First-principles data

1. wurtzite GaN (space group P63mc), Pd on Ga's site, charge 0, spin 3/2, about C3v symmetry, nucleus: Ga with 4 N at 1.94 to 1.95 Å, 3.21 Å from the atom with the most spin, mean of 3 alike: DD-PBE0 on HSE06 geometries (remark: the isotropic part lacks core polarization) ⁶⁹Ga isotropic hyperfine coupling -7.26 MHz, anisotropic part (A∥ − a_iso)/2 of the ⁶⁹Ga hyperfine interaction 0.80 MHz